r2SCAN predicts that an O atom (neighbours Ga at 1.88 Å (which has 5 O), Ga at 2.01 Å (5 O), Ga at 2.03 Å (5 O), Zn at 2.18 Å (5 O)) in a-In–Ga–Zn–O with cation ratio In:Ga:Zn = 1:3:2 (defect-free, melt-quenched sample 7) (remark: not checked against measurements; a learned potential made the glass) has an initial-state contribution to the O 1s binding energy shift from the average over O atoms in the defect-free film of -0.05 eV.

HSE06 ΔSCF on r2SCAN+rVV10 geometries gives a surface N atom (bonded to 2 H, and to Si of the adsorbate; donating an H bond to N; 3.0 Å above the adsorbate-free surface's top heavy atom) beside reacted SiCl4 (split into Cl3H2NSi (with NH2 from the slab, with no bond to the surface) and Cl (on Al)) on AlN(0001) slab with a mixed top termination of 75% Al–NH₂ and 25% Al–NH₃ (θ = 1.00 nm⁻²) (remark: its lab check passed, but had no case like this; the slab has an unscreened polarization field; the slab's own field lowers the top's lines by roughly 0.55 eV against the substrate's; other products may be lower) a N 1s BE (vs. E_vac of the adsorbate-free surface, one-point calibration to experiment) of 403.08 eV and a N 1s core-level shift with respect to the substrate line of 2.32 eV.

DD-r2SCAN gives a substitutional boron atom neighboring interstitial carbon in silicon (Si) (most stable geometry for each charge state) a relaxation volume of the defect with charge 0 of -2.0 Å3, a (dE_f/dε_∥)_min over orientations, (001) biaxial strain, tension positive, q = 0 of -60 meV/%, an upper bound over defect orientations of the formation energy change per unit tensile biaxial strain in the (001) plane, defect charge 0 of 167 meV/%, a minimum ∂E_form/∂ε over orientations, uniaxial tension along [110] with lateral relaxation, charge state 0 of -28 meV/% and a strain derivative of the defect formation energy for uniaxial stress along [110] (tensile strain positive), charge state 0, maximum over defect orientations of 103 meV/%.

PBEsol with a finer k-mesh on r2SCAN+rVV10 geometries gives (0001)-oriented wurtzite-type GaN between B-terminated TiB₂(0001) electrodes at zero bias (thickness = 8 cation planes, misfit strain applied to the AlB₂-type TiB₂ electrodes, abrupt interfaces and a single domain assumed) (remark: the same calculation in r2SCAN+rVV10 missed its lab check; the electrode is strained by up to 5.2%; carriers spilled into the film in r2SCAN+rVV10, so barriers and fields reflect a pinned band edge, not the interface; includes any change in the interface's bonding) a change in the interfacial barrier E_C − E_F on ferroelectric switching (P away from minus toward the electrode) of -1.38 eV.

harmonic transition-state theory on r2SCAN+rVV10//rev-vdW-DF2 predicts that the reaction CNC(CH₃)NCHO* + O* → CNC(CH₃)NCO* + OH* on the Ir(111) surface (remark: the same calculation in rev-vdW-DF2 missed its lab check on barriers) has a log10 of the forward reaction rate per site in s⁻¹ at unit coverages and 200 °C of -10.5, a log10 of the forward reaction rate per site in s⁻¹ at unit coverages and 300 °C of -6.2, a log10 of the forward reaction rate per site in s⁻¹ at unit coverages and 400 °C of -3.1 and a log10(k_rev/s⁻¹) at 300 °C, per site at unit coverages of -6.8.

PBE0-D3(BJ)//ωB97X-D3(BJ) gives the gas-phase dissociative electron attachment e⁻ + WO2H(OiPr) → WO2H⁻ + OiPr (remark: not checked against measurements; a ground state's spin is unsure) a thermodynamic threshold (T = 0 K) of 2.97 eV.

r2SCAN+rVV10 with PBEsol's Born charges and ε∞ gives anatase-phase TiO₂ with 2 Sc substituted for Ti and 2 Li inserted interstitially in a cell of 8 formula units (most stable configuration found, cell and ions fully relaxed, P1̄ symmetry, ideal anatase axes (a ≤ b), single-domain response at fixed strain, T = 0 K) (remark: this method missed its lab check; functionals give different space groups) a minimum eigenvalue of the total (electronic + ionic) dielectric tensor of 20.5, a principal static dielectric constant ε_2 (ε_1 ≤ ε_2 ≤ ε_3) of 44.1 and a largest principal static dielectric constant of 141.

ωB97M-V//ωB97X-D3(BJ) gives gaseous RuF3(OH) (name: trifluoro(hydroxo)ruthenium) (remark: a ground state's spin is unsure) a ΔE(quintet → singlet) excluding zero-point energy of 0.11 eV and a triplet–quintet electronic energy gap, E(triplet) − E(quintet) of 0.22 eV.

r2SCAN+rVV10 gives tricarbonyl(trimethylenemethane)ruthenium adsorbed on a full inhibitor layer of 1-hexyne (bound by BuCCH → C6H9* + ½ H2; 5.6 per nm²), less one molecule per cell, on TiN(100) (clean surface) (in-plane cell area 1.78 nm²) (remark: not checked against measurements) a non-dissociative adsorption energy (negative if bound) of -0.55 eV.

transition-state theory on optB88-vdW//r2SCAN+rVV10 gives the reaction [S]* + Mo(NMe2)4 → NMe2* + [S]Mo(NMe2)3* (Mo(NMe2)4 = tetrakis(dimethylamido)molybdenum) at a full inhibitor layer of butanethiol (bound by BuSH → C4H9* + S* + ½ H2; 2.7 per nm²) on W (110), bare (at a gas pressure of 10 Pa, in a 1.48 nm² simulation cell) (remark: not checked against measurements; from a constrained structure, not a true saddle; the top may be a constrained point on the way into the layer; with estimated vibrations) an Arrhenius activation energy for reaction from the adsorbed state (250 °C) of 0.81 eV, a common logarithm of the forward reaction rate coefficient (per second, from the adsorbed state) at 250 °C of 4.3, a log10 of the reverse rate constant in s⁻¹ at 250 °C of 7.8 and a log10 of the forward turnover frequency in s⁻¹ at 250 °C, neglecting the reverse reaction of 0.1.

r2SCAN gives a substitutional arsenic atom neighboring a substitutional nitrogen atom in diamond (carbon) (q = 0) (remark: such values missed their lab check) an initial-state C 1s core-level binding-energy shift relative to the perfect crystal, averaged over 2 atoms 1.8 Å from the defect center of 0.69 eV, an initial-state C 1s ΔBE referenced to the defect-free host (1 atom, distance to defect center 2.1 Å, algebraic minimum over 2 nonequivalent sites at that distance) of -1.86 eV, a C 1s BE shift vs. defect-free bulk in the initial-state approximation (single atom 2.1 Å from the defect centre, higher-valued of 2 environments at this distance) of -0.64 eV, an initial-state C 1s core-level binding-energy shift relative to the perfect crystal, averaged over 2 atoms 2.4 Å from the defect center of -0.11 eV, an initial-state C 1s core-level binding-energy shift relative to the perfect crystal, averaged over 2 atoms 2.5 Å from the defect center of -0.18 eV and an initial-state C 1s core-level binding-energy shift relative to the perfect crystal, averaged over 2 atoms 2.8 Å from the defect center of -0.40 eV.

scalar-relativistic PBE0 gives a free pair of neutral oxygen and barium atoms (state: lowest found, energy reference: free atoms) (remark: not checked against measurements) a V(r = 0.2 Å) of 8061.1 eV, a V(r = 0.25 Å) of 4960.1 eV, a V(r = 0.3 Å) of 3276.8 eV, a V(r = 0.35 Å) of 2283.2 eV, a V(r = 0.4 Å) of 1632.5 eV and a V(r = 0.45 Å) of 1181.1 eV.